First-principles data

Compound & Symmetry & Case & Method & Remark & Highest-frequency Γ mode without LO–TO splitting [1/cm] \\
\hline
InGaAl₂N₄ & R-3m & under uniaxial strain of -2% in the [0001] direction & DFT (PBEsol) & without LO-TO splitting & 729 \\